When a missing nitrogen atom with 2 added hydrogen atoms near the interface of Si3N4 with the polar faces of Al0.25Ga0.75N (1.2 Å into the amorphous Si3N4 from interface 1, the metal face, (0001), of Al0.25Ga0.75N against Si3N4) is calculated with hybrid DFT (HSE06) (remark: one site in one model; this method missed its lab check), the isotropic Si-29 hyperfine coupling of the atom with the most spin (charge state +2) is -523.8 MHz.

When an O vacancy with added H and F near the interface of SiO2 on the polar faces of 4H-SiC (0.9 Å into the amorphous SiO2 from interface 1, the Si face, (0001), of 4H-SiC against SiO2) is calculated with hybrid DFT (HSE06) (remark: one site in one model; this method missed its lab check), the isotropic Si-29 hyperfine coupling of the atom with the most spin (charge state +1) is -120.2 MHz.